When beta-ZrPt is calculated with r2SCAN, the mass per unit volume is 12.74 g/cm^3, the E_coh is 6.66 eV per atom and the total density of states (TDOS) at E_F is 0.945 per eV per atom.
We ran r2SCAN on P as a dilute alloying solute in B20 cobalt monosilicide and found that its phosphorus heat of solution is -0.42 eV, its ΔH_sol(P) at saturation is 0.68 eV, its change in crystal volume on incorporating a single phosphorus impurity is -0.5 Å³ and its ΔH_sol(saturation) − ΔH_sol(elemental reference) is 1.11 eV.
We ran HSE06 on rhombohedral Ca3Bi8MgSn4O24 [R3, #146] (NSP calculation) and found that its formation energy is -1.64 eV per atom.
Measurements on NaInS2 (R-3m) find a band gap of 2.3 eV. When rhombohedral NaInS2 [R-3m, #166] is calculated with HSE06, the calculated energy gap is 2.80 eV.
When tetragonal Hf4CN(101) surface [I41md, #109] is calculated with r2SCAN (remark: on the second side of (101), with the saddle 0.27 eV below the gas), the E_a(H2(g) dissociative adsorption, r2SCAN) is 0 eV.
We ran r2SCAN on the (310) surface of perovskite KNiF3 [Pm-3m] (remark: on (310), N next to Ni, H to F) and found that its dissociative chemisorption energy of NH3 with fragments on neighbouring sites at the r²SCAN level is 0.44 eV.
We ran r2SCAN on orthorhombic LaNiSn2(131) surface [Cmcm, #63] (remark: on (131), next to La and Ni) and found that its dissociative chemisorption energy of H2 with fragments on neighbouring sites at the r²SCAN level is -0.29 eV.
We ran r²SCAN+rVV10 on K2MgGeTe4 [I-42m] and found that its mass per unit volume is 4.37 g/cm^3, its decomposition energy (negative if stable) is -28 meV per atom and its E_coh is 3.07 eV per atom.
When rhombohedral magnesium hafnate [R-3, #148] is calculated with r²SCAN+rVV10, the formation energy is -3.46 eV per atom.
When triclinic LuGa28Al3O48 [P1, #1] is calculated with r²SCANh, the calculated energy gap is 4.18 eV.
When triclinic Mg8Hg3RuS12 [P1, #1] is calculated with HSE06, the calculated minimum direct band gap is 1.95 eV.
When orthorhombic YMgO [Cmce, #64] is calculated with r2SCAN, the G-modulus is 23 GPa and the Young's modulus (Y) is 61 GPa.
When the (110) surface of Sc8Te [I4/mmm] is calculated with r2SCAN, the ΔE_ads of undissociated NH3 at the r²SCAN level is -0.98 eV.
In the lab, TaSe2 (P-6m2) shows a density of 8.665 g/cm³ (4Ha). When TaSe2 [P-6m2] is calculated with rev-vdW-DF2, the mass per unit volume is 8.58 g/cm^3, the decomposition energy (negative if stable) is -56 meV per atom and the total density of states (TDOS) at E_F is 0.87 per eV per atom.
We ran PBEsol, at the ground state's structure on cubic Sr4Al6O12S [I-43m, #217] and found that its predicted Ce³⁺ 5d level position below the host CBM is 0.04 eV.
Experimentally, ZrTe5 (Cmcm) has a density of 6.102 g/cm³ (X-ray lattice constants). When orthorhombic zirconium pentatelluride [Cmcm, #63] is calculated with rev-vdW-DF2, the mass per unit volume is 6.02 g/cm^3, the decomposition energy (negative if stable) is -6 meV per atom and the total density of states (TDOS) at E_F is 0.05 per eV per atom.